Computed values

## Ru (10-11) grain boundary with substitutional S at both the loose and tight sites in a 2-fold supercell
r2SCAN (our DFT code, relaxing) results
average segregation energy per defect: -1.05 eV
grain boundary energy: -0.695 J m-2
excess volume per unit grain boundary area: 1.24 Å
specific resistance AR: 1.029 fΩ m²

## O-covered Mo(110)
r2SCAN (VASP, free layers: 2, k points: 12, layers: 4) results
O chemisorption energy at 1/4 ML: -4.44 eV
O adsorption energy (θ = 1/4 → 1/2 ML): -4.14 eV
Δφ(θ = 1/4 ML): -0.02 eV
perpendicular O–substrate stretch at θ = 1/4 ML: 488 1/cm

## oxygen on a monolayer of Re on Ir on Re(0001) at +6.5% strain
PET-MAD (a learned potential) results
O chemisorption energy at 1/4 ML: -5.24 eV
O adsorption energy (θ = 1/4 → 1/2 ML): -5.02 eV
O adsorption energy (θ = 1/2 → 1 ML): -3.39 eV
perpendicular O–substrate stretch at θ = 1/4 ML: 411 1/cm

## amorphous Ti0.33(Si,Ge)0.67 contact to Si0.5Ge0.5 with Ge replaced by Al at film site 4 (neighbouring atoms 2 Ti, 3 Ge and 1 Si, sample 4)
PET-MAD (a learned potential, unrelaxed) results
ΔE_seg (bulk reference): -0.545 eV

## a Σ5(310) grain boundary in Cu with O in hole 1
PET-MAD (a learned potential) results
average segregation energy per defect: -1.04 eV
grain boundary energy: 0.121 J m-2
excess volume per unit grain boundary area: 0.685 Å

## Sn for Si in the film (site 1, with 1 Ti and 3 Si as neighbours) at a contact of amorphous Ti0.50Si0.50 on Si, sample 10
r2SCAN meta-GGA results
V_doped − V_undoped: 7.18 Å³
energy remaining after the dopant is removed: 0.00039 eV
magnitude of the volume change remaining once the dopant is removed: 0.0098 Å³

## Si-site B at the junction of amorphous Ti0.50(Si,Ge)0.50 with Si0.5Ge0.5 (wide sample no. 3, plane 5, site no. 3, local environment: 1 Ge, 3 Si)
r2SCAN (VASP, relaxed) results
ΔE_seg (bulk reference): -0.139 eV
electron barrier height shift: 0.381 eV
V_doped − V_undoped: -11.8 Å³

## amorphous Ti0.50(Si,Ge)0.50 contact on Si0.5Ge0.5 (sample 1) with P in place of the plane-1 Si atom at site 3 (adjacent to 1 Ti, 1 Ge and 2 Si)
HSE06+SOC results
ΔE_seg (bulk reference): -1.07 eV
electron barrier height shift: -0.335 eV

## O-covered Nb(110)
the mean of r2SCAN and BEEF-vdW results
O chemisorption energy at 1/4 ML: -4.78 eV
O adsorption energy (θ = 1/4 → 1/2 ML): -4.58 eV
O adsorption energy (θ = 1/2 → 1 ML): -3.86 eV
Δφ(θ = 1/4 ML): -0.082 eV
perpendicular O–substrate stretch at θ = 1/4 ML: 465 1/cm
surface–subsurface layer swap energy with adsorbed O: 0.00 eV atom⁻¹

## As-for-Si substitution in layer 2 of a-Ti0.50Si0.50/Si interface sample 26 (site 2, NN: 1 Ti + 4 Si)
r2SCAN (our DFT code, unrelaxed) results
ΔE_seg (bulk reference): -0.23 eV
electron barrier height shift: -0.138 eV

## Si migration along the Si⁰-Si³⁺-O path at the Si(001)/SiO2 interface (model A, entry 2, Si-Si bond length 2.33 Å, Si-O-Si bond angle 124°)
PET-MAD (a learned potential) results
formation energy with respect to the atom in crystalline silicon: 3.60 eV
diffusion barrier: 1.20 eV

## Ga jump along Ge-O-Si(II), with Ge replacing another Si(II), across the 143° Si-O-Si linkage no. 13 in model B of the Si(001)–SiO2 interface at a strain of +3.0%
PET-MAD (a learned potential) results
net energy change on hopping: 1.11 eV
diffusion barrier: 1.38 eV

## Σ3(112) grain boundary in molybdenum with oxygen segregated to interstitial site 1, in a 2-fold cell
r2SCAN meta-GGA results
average segregation energy per defect: -1.58 eV
grain boundary energy: -0.358 J m-2
excess volume per unit grain boundary area: 0.313 Å
specific resistance AR: 0.9582 fΩ m²

## Σ19(331) grain boundary in Ir (second configuration) with a vacancy at the tight site
PET-MAD (a learned potential) results
average segregation energy per defect: -1.77 eV
grain boundary energy: 1.33 J m-2
excess volume per unit grain boundary area: 0.314 Å

## Pd hopping along Si⁰-Si³⁺-CH2(for O) at a Si(111)/SiO2 interface, model A (entry 45: Si-Si 2.36 Å, Si-O-Si 141°) with charge -1
PET-MAD (a learned potential) results
net energy change on hopping: 1.30 eV
diffusion barrier: 1.41 eV

## ruthenium (10-15) grain boundary in its second configuration with the tight site vacant
PET-MAD (a learned potential) results
average segregation energy per defect: -0.732 eV
grain boundary energy: 2.41 J m-2
excess volume per unit grain boundary area: 0.390 Å

## Al-doped a-Ti0.33Si0.67/Si contact (sample 1, dopant on Si site 3 in plane 2, with 4 Si neighbors)
a tunnelling model on r2SCAN (VASP, relaxed) results
log₁₀(ρc in Ω·cm²): -9.14

## O/Zn(1 ML)/Os/Re(0001) (ε = +3%)
PET-MAD (a learned potential) results
O chemisorption energy at 1/4 ML: -3.66 eV
O adsorption energy (θ = 1/4 → 1/2 ML): -3.37 eV
O adsorption energy (θ = 1/2 → 1 ML): -1.33 eV
perpendicular O–substrate stretch at θ = 1/4 ML: 349 1/cm

## oxygen on a monolayer of Rh on Os on Ru(0001)
the mean of r2SCAN and BEEF-vdW results
O chemisorption energy at 1/4 ML: -1.83 eV
O adsorption energy (θ = 1/4 → 1/2 ML): -1.17 eV
O adsorption energy (θ = 1/2 → 1 ML): -0.366 eV
Δφ(θ = 1/4 ML): 0.87 eV
perpendicular O–substrate stretch at θ = 1/4 ML: 477 1/cm
surface–subsurface layer swap energy with adsorbed O: 0.082 eV atom⁻¹

## O-covered Ta(110) under a strain of +2%
HSE06 (our DFT code) results
O chemisorption energy at 1/4 ML: -5.47 eV
O adsorption energy (θ = 1/4 → 1/2 ML): -5.10 eV
O adsorption energy (θ = 1/2 → 1 ML): -4.30 eV
Δφ(θ = 1/4 ML): -0.44 eV

## oxygen on +1%-strained W_ML/Ru(0001)
PET-MAD (a learned potential) results
O chemisorption energy at 1/4 ML: -5.20 eV
O adsorption energy (θ = 1/4 → 1/2 ML): -5.20 eV
O adsorption energy (θ = 1/2 → 1 ML): -4.80 eV
perpendicular O–substrate stretch at θ = 1/4 ML: 544 1/cm

## O-covered W(110) prepared by dosing 1.5 L of O2 at 200 K
kinetic Monte Carlo on PET-MAD (a learned potential) results
oxygen surface coverage: 0.47 ML

## one hydrogen atom moving along the Ga-Si³⁺-O linkage (Si⁰ replaced by Ga) at the interface between Si(110) and SiO2 (model H, entry 52, 2.31 Å Si-Si bond, 146° Si-O-Si angle) in the +1 charge state at +4.0% strain
PET-MAD (a learned potential) results
formation energy referenced to the atom in crystalline Si and the host in the same charge state: -1.62 eV
net energy change on hopping: 0.863 eV

## O migration path Pb(on Si0)-Si2+-CH2(on O) (SiO2/Si(001) interface, model A, entry #45, Si-Si = 2.34 Å, Si-O-Si = 144 deg)
PET-MAD (a learned potential) results
net energy change on hopping: 0.494 eV
diffusion barrier: 2.42 eV

## S for Si in plane 4 (site 1, with 4 Si as neighbours) at a contact of amorphous Ti0.50Si0.50 on Si, wide sample 9
a tunnelling model on r2SCAN (VASP, relaxed) results
log₁₀(ρc in Ω·cm²): -9.41

## Cu Σ13(510) GB with segregated S (interstitial site 1) and two host vacancies (loose and tight sites)
PET-MAD (a learned potential, grain ang: 16, relaxed ang: 12) results
average segregation energy per defect: -0.757 eV
excess volume per unit grain boundary area: 0.991 Å

## H3Ge–NHSiH3 bond insertion by Al(OH)
OrbMol (a learned potential, on PBE0 structures) results
precursor complex binding energy: 24.87 kJ/mol
energy barrier of the insertion reaction: 48.61 kJ/mol
reaction energy ΔE: -175.37 kJ/mol

## O-covered Sc(0001) under a strain of -2%
r2SCAN (our DFT code, four layers) results
O chemisorption energy at 1/4 ML: -6.74 eV
Δφ(θ = 1/4 ML): -0.07 eV
perpendicular O–substrate stretch at θ = 1/4 ML: 313 1/cm

## O hopping along Si⁴⁺-CH2(for O)-Si⁴⁺ in amorphous SiO2, model G (across 21: Si-O-Si 130°)
PET-MAD (a learned potential) results
net energy change on hopping: -0.182 eV
diffusion barrier: 2.61 eV

## gallium migration via Si³⁺–Si³⁺–O in Si(001)/SiO2 interface model B (entry 1, d(Si–Si) = 2.26 Å, ∠Si–O–Si = 123°)
PET-MAD (a learned potential) results
net energy change on hopping: 1.91 eV
diffusion barrier: 1.92 eV

## In for Si in plane 4 (site 1, with 4 Si as neighbours) at a contact of amorphous Ti0.33Si0.67 on Si, sample 2
a tunnelling model on r2SCAN (VASP, relaxed, force limit: 0.01, spin orbit: False) results
log₁₀(ρc in Ω·cm²): -9.34

## S in a void of the film (site 2, with 1 Ti, 4 Ge and 1 Si as neighbours) at a contact of amorphous Ti0.50(Si,Ge)0.50 on Si0.5Ge0.5, wide sample 3
PET-MAD (a learned potential, unrelaxed) results
ΔE_seg (bulk reference): 0.386 eV